According to PBEsol, a single B-step kink (close-packed step, triangular microfacet) on (111) of cubic iridium (Fm-3m, #225) (unreconstructed, from the vicinal (17 19 9) surface with kinks 12.2 Å apart and terraces 7.8 Å wide, mean over the Ir atoms with 7 neighbours within 3.25 Å) has an outward displacement from the bulk site (normal to the vicinal surface) of -0.14 Å, a mean change in its bond lengths from the bulk of -2.4 % and a centre of its occupied d states (relative to the Fermi level) of -2.94 eV.
According to rev-vdW-DF2, an ordered monolayer of the amine C12H27N (R-NH2 → RNH2*, R = dodecyl) on Ta-terminated (0001) face of θ-TaN (5.38 molecules per nm², 2 per cell) (remark: not checked against measurements) has a work function of the uncoated surface of 5.32 eV.
At the HSE06 on r2SCAN geometries level, Fd-3m Ge with [Ti_Ge] = 1.4×10²¹ cm⁻³ (3.12% of lattice sites) (periodic array of neutral dopants, at the undoped r2SCAN lattice, no spin-orbit coupling, conduction band edge taken at L) (remark: not checked against measurements; other states lie between the host-like edges) shows a computed gap between the doped cell's filled and empty bands (at the sampled k-points) of 0.970 eV.
At the RPBE//r2SCAN+rVV10 level, the etch step *Al + *NH2 + HBr(g) → *Al-Br + NH3(g) (HBr turning NH2 into NH3; once the site has reacted with 1 HBr) on AlN(10-10) with each surface Al terminated by one F and each surface N by one H (0.93 nm² cell) (remark: not checked against measurements; includes a rearrangement after desorption; includes the relief of any strain from the step before; the reference surface relaxed to a lower form) shows a desorption energy of the gaseous product of -2.57 eV.
At the PBE0-D3(BJ)/SMD//B3LYP-D4 level, the wet-etch step in which aqueous HF cleaves the Si-H bond on silicon (modeled as the cluster Si(SiH3)3-H) (2 further explicit waters, etchant at 1 mol/L, an alternative to the lowest path found, direct path with no adduct) (remark: this method missed its lab check) shows a Gibbs energy barrier at 25 °C (largest rise from the reactants or any minimum reached first) of 144.3 kJ/mol.
According to rev-vdW-DF2, an ordered monolayer of the phosphonic acid C6H2F5O3P (R-PO(OH)2 → RPO3H* + H*, R = pentafluorophenyl, H* on a surface anion) on ZrO2(-111) (monoclinic, clean surface) (2.25 molecules per nm², 1 per cell) (remark: protons moved, so the layer isn't quite the equation's product) has a mean number of bonds to the surface of 3 per molecule and a mean bond length from the molecule's O to the surface's Zr of 2.19 Å.
According to rev-vdW-DF2, TaI5 adsorbed on Al-terminated Al3Ta(110) precovered with 3.6 CH3CH(CH2)CH3 per nm² (1.4 nm² cell) (remark: this method missed its lab check on clean surfaces; the layer rearranges into a higher form than its reference, and a lower one may exist; an adsorbed state may be short-lived; it binds differently on the clean surface) has a change in adsorption energy from the clean surface (positive if weaker) of 2.12 eV.
At the r2SCAN-D4//ωB97X-D3(BJ) level, the ligand-exchange reaction SiH2(CH3)2 + SiH4 → SiH3CH3 + SiH3CH3 in the gas phase (remark: not checked against measurements) shows a reaction enthalpy at 298 K of 2.4 kJ/mol.
According to r²SCAN, substitutional Be on the Si site at the interstitial-type Frank partial dislocation in cubic elemental silicon (Fd-3m, #227) (Burgers vector 1/3⟨111⟩, line along ⟨110⟩, fault plane (111), core structure: 5/7 ring, with every atom fourfold, one defect per 15.4 Å of line) (remark: this method missed its lab check) has a binding energy to the dislocation (positive if they attract, Fermi level 0.16 eV above the valence band) of 1.51 eV and a binding energy to the dislocation (positive if they attract, Fermi level 0.42 eV above the valence band) of 1.12 eV.
According to r²SCAN, H in an interstitial site at the As core of the sessile vacancy-type Frank partial in cubic gallium monoarsenide (F-43m, #216) (Burgers vector 1/3⟨111⟩, line along ⟨110⟩, fault plane (111), lowest core structure found, one defect per 16.0 Å of line) (remark: not checked against measurements) has a transition level above the bulk valence band (+1/-1, in the bulk) of 0.70 eV.
At the rev-vdW-DF2//r2SCAN+rVV10 level, the reaction AlMe2* → AlMe* + Me* (further dissociation; following AlMe3 → AlMe2* + Me*; the grafted Al is bonded to two O and one Zn of the surface) on bare (10-10) surface of wurtzite ZnO (1.34 nm² cell) (remark: not checked against measurements) shows a reaction energy of -0.09 eV.
At the HSE06 on r2SCAN geometries level, an In atom (bonded to 5 O; 2.85 Å from the defect) at an O vacancy holding two H (charge +2; as one H on metal and a hydroxyl; the missing O was bonded to 2 In and 2 Zn; nearest metals Zn at 1.9 Å, Zn at 1.9 Å, In at 2.6 Å, In at 2.9 Å and Zn at 3.3 Å) in amorphous In-Zn-O with In:Zn = 1:5 (remark: such values missed their lab check, which had only other elements; a learned potential made the glass) shows a quadrupole coupling C_Q of ¹¹⁵In of 261 MHz.
According to rev-vdW-DF2, CCCC(ads) → CCC(ads) + C(ads) on mixed-terminated (Al/Ru) RuAl(110) (remark: not checked against measurements) has a reaction energy (each species adsorbed separately) of -0.07 eV.
At the HSE06 level, the complex formed by substitutional La on the Hf site and substitutional C on the O site in ordered Hf0.5Zr0.5O2 (Pc, #7) (polar orthorhombic phase, Hf and Zr in alternate (001) planes, charge 0, spin 1/2, on the O site with 2 Hf and 2 Zr at a mean 2.19 Å, about C1 symmetry, nucleus: La with 7 O at 2.29 to 2.79 Å and 1 C at 2.58 Å, part of the defect, 2.58 Å from the atom with the most spin) (remark: this charge is never the stable one; the isotropic part lacks core polarization) shows a principal ¹³⁹La hyperfine value (smallest in size) of -3.46 MHz, a principal ¹³⁹La hyperfine value (middle in size) of -22.8 MHz and a principal ¹³⁹La hyperfine value (largest in size) of -27.6 MHz.
At the PBE0-D3(BJ) on r2SCAN+rVV10 geometries level, the reaction P-O + CH3OH → P-OCH3 + H-O of one molecule with one P-O bond in borophosphosilicate glass (BPSG) with 3 B and 2 P atoms per 14 Si atoms (Si28B6P4O75 cell) (lowest found in a search over such bonds) (remark: the same calculation in r2SCAN+rVV10 missed its lab check on reaction energies; the glass is a bond-switching model) shows a reaction energy (from the free gas and the empty glass, negative if favourable) of -0.69 eV.
According to BEEF-vdW on rescaled rev-vdW-DF2 geometries, outward diffusion of F at the Si-terminated Mo3Si(110) surface (the most weakly bound atom of an adsorbed layer of 10.3 F atoms/nm² (7 per cell), with the others left on the surface, from its most stable site 2.15 to 4.3 Å deep to that up to 2.15 Å deep) (remark: not checked against measurements) has an overall barrier (without zero-point energy) of 0.25 eV.
According to RPBE on r2SCAN+rVV10 geometries, a short-circuited metal-insulator-metal stack of Ir(110), tetragonal P42/nmc HfO2(100) and Ir(110) (8 cation planes thick, clamped to the polar phase's lattice, pseudocubic indices, fourfold axis in the plane along the polar phase's long axis, fcc Ir strained to fit the film, abrupt single-domain model) (remark: not checked against measurements) has an out-of-plane electric field in the film (magnitude) of 0.2 MV/cm.
According to r2SCAN+rVV10//rev-vdW-DF2, the reaction Co(iPr-amd)2* → Co(iPr-amd)* + iPr-amd* on Co/Si-terminated CoSi(100) precovered with 10.2 H per nm² (1.56 nm² cell, iPr-amd: N,N'-diisopropylacetamidinate) (remark: the same calculation in rev-vdW-DF2 missed its lab check on clean surfaces' barriers; the energy of spin polarization is rev-vdW-DF2's; the clean surface was searched harder than the layer; only an estimate, as no saddle converged; the slab's lower magnetic state isn't used; may be bound too weakly, as this method favours another spin; the clean surface's value is doubtful; it binds differently on the clean surface) has an energy of the transition state less that on the clean surface, both relative to the gas of 2.35 eV.
According to HSE06 (partly with r2SCAN force constants) + T-matrix and Boltzmann transport, substitutional Cr on the In site in indium monophosphide (neutral, 3 unpaired electrons) (remark: the same calculation in r2SCAN missed its lab check; leaves out scattering by the defect's spin or reorientation; rough, as its electronic state depends on the k-points; rough, as an atom is too loosely held to be harmonic) has a threshold defect concentration (lowering the lattice thermal conductivity at 300 K by 10%) of 5.9e+17 cm⁻³ and a threshold defect concentration (lowering the lattice thermal conductivity at 300 K by 50%) of 1e+19 cm⁻³.
At the PBE0-D3(BJ)//ωB97X-D3(BJ) level, the gas-phase dissociative ionization e⁻ + Sb(NMe2)3 → Sb(NMe2)2 + NMe2⁺ (rearranged) + 2 e⁻ (remark: not checked against measurements) shows a thermochemical threshold energy at 0 K of 8.09 eV.
According to PBEsol ΔSCF on r2SCAN+rVV10 geometries, a surface Si atom (bonded to Si and 2 Ge, and to Ti of the adsorbate; 0.1 Å above the adsorbate-free surface's top heavy atom) beside the adsorbed product of the step Si-H* + Ti(NMe2)4 → Si-Ti(NMe2)3* + HNMe2 on Si0.5Ge0.5(100)-(2×1), with one H on each dimer atom (coverage 0.82 per nm²) (remark: its lab check passed, but had no case like this; one random arrangement of the alloy; the product may have lower forms) has a core-level Si 2p3/2 binding energy (from the vacuum level of the adsorbate-free surface, calibrated to one measured line) of 103.72 eV and a core-level Si 2p3/2 binding-energy shift (relative to the substrate's own line) of -0.36 eV.
At the rev-vdW-DF2 level, the Rh(acac)3 adsorbate on the (111) face of Rh bearing an adlayer of 15.9 zinc atoms per square nanometer (1.57 nm² cell, acac: acetylacetonate) shows a longest C-C bond length within the adsorbate of 1.51 Å, a longest Rh-O bond length within the adsorbate of 2.01 Å and a C-O bond length within the adsorbate of 1.28 Å.
According to r²SCAN, an In atom (bonded to 6 O; 3.08 Å from the defect) at an O vacancy holding two H (charge 0; as two H on metals; the missing O was bonded to 4 In; nearest metals In at 2.0 Å, In at 2.2 Å, In at 2.3 Å, In at 2.4 Å and In at 3.3 Å) in amorphous-phase In2O3 (remark: such values missed their lab check, which had only other elements; a learned potential made the glass) has a quadrupole coupling C_Q of ¹¹⁵In of -125 MHz and a field-gradient asymmetry η of 0.74.
According to r2SCAN+rVV10, a surface Hf atom (bonded to 6 O; 0.8 Å below the adsorbate-free surface's top heavy atom) beside intact adsorbed H2O2 on bare, unpassivated (001) surface of the monoclinic polymorph of HfO2 (coverage 0.95 per nm²) (remark: the surface is metastable, as it has a lower form; at best metastable, as a reacted form is lower; a bond of the surface opens) has a shortest bond length Hf-O of 2.05 Å and a longest bond length Hf-O of 2.26 Å.
At the r²SCAN level, the complex formed by the Hf vacancy and substitutional Ti on the Hf site in zircon-type hafnium(IV) silicate (in its lowest form at each charge) (remark: not checked against measurements) shows a relaxation volume (charge -2, Fermi level at the valence band top) of 0.4 Å³, a relaxation volume (charge -2, Fermi level at the conduction band bottom) of -7.6 Å³, a slope of the formation energy with tensile biaxial strain in the (001) plane (charge -2, Fermi level at the valence band top) of 37 meV/%, a slope of the formation energy with tensile strain under uniaxial stress along [100] (charge -2, Fermi level at the valence band top, minimum over orientations) of -48 meV/% and a slope of the formation energy with tensile strain under uniaxial stress along [100] (charge -2, Fermi level at the valence band top, maximum over orientations) of 83 meV/%.
According to HSE06, the complex formed by F at an interstitial site and substitutional Mg on the Si site in 4H-carborundum (4H polytype, charge 0, spin 1/2, on the quasi-cubic site of Si, about Cs symmetry, nucleus: C with 3 Si at 1.85 to 1.86 Å and 1 Mg at 2.19 Å, with the most spin) has a principal ¹³C hyperfine value (smallest in size) of 0.56 MHz, a principal ¹³C hyperfine value (middle in size) of 0.62 MHz, a principal ¹³C hyperfine value (largest in size) of 174 MHz and a core-polarization part of the isotropic ¹³C hyperfine coupling of -67.0 MHz.
At the HSE06 on r2SCAN geometries level, a Ga atom (bonded to 4 O; 3.84 Å from the defect) at an O vacancy (charge +2; the missing O was bonded to 1 Ga and 3 Zn; nearest metals Ga at 2.1 Å, Zn at 2.2 Å, Zn at 2.3 Å, Zn at 2.4 Å and Zn at 3.7 Å) in amorphous Ga-Zn-O with Ga:Zn = 1:1 (remark: such values missed their lab check; a learned potential made the glass) shows a quadrupole coupling C_Q of ⁷¹Ga of 21.1 MHz.
At the rev-vdW-DF2 level, adsorbed (CH3)3CNH2 on Mo(110) with preadsorbed CO at 10.7 per nm² (1.12 nm² cell) (remark: this method missed its lab check on clean surfaces; it binds differently on the clean surface) shows a change in adsorption energy from the clean surface (positive if weaker) of 0.95 eV.
At the ωB97X-D3(BJ) level, the saddle point for the gas-phase Al(C2H5)3 + HBr → Al(C2H5)2Br + C2H6 protonolysis reaction (singlet path) shows a magnitude of the imaginary frequency of 413 cm-1 and a total Hirshfeld charge on the first reactant's atoms of -0.07 e.
According to LAK on r2SCAN geometries, an O atom (bonded to 3 In at 2.03 to 2.12 Å) in a-InGaZnO (In:Ga:Zn = 10:1:1) (defect-free, quenched sample 5) (remark: such values missed their lab check; a learned potential made the glass) has a quadrupole coupling C_Q of ¹⁷O of 4.15 MHz.
According to DD-PBE0 on HSE06 geometries, the complex formed by substitutional N on the O site and substitutional N on the O site in θ-aluminum(III) oxide (C2/m, #12) (charge +1, spin 1/2, on the O site with 3 Al at a mean 1.79 Å and the O site with 3 Al at a mean 1.79 Å, about C2h symmetry, nucleus: Al with 5 O at 1.85 to 2.00 Å and 1 N at 2.04 Å, 2.04 Å from the atom with the most spin, mean of 2 alike) (remark: this charge is never the stable one; the isotropic part lacks core polarization) has an isotropic ²⁷Al hyperfine coupling a of -12.1 MHz and an axial ²⁷Al hyperfine coupling b (A∥ = a + 2b) of 0.47 MHz.
At the r2SCAN-D4//ωB97X-D3(BJ) level, the ionizing electron–Co(SiH3)(CO)2 collision yielding a rearranged Co(SiH3)(CO) cation, neutral CO and 2 free electrons in the gas phase (remark: not checked against measurements; a ground state's spin is unsure) shows a thermochemical threshold energy at 0 K of 8.80 eV.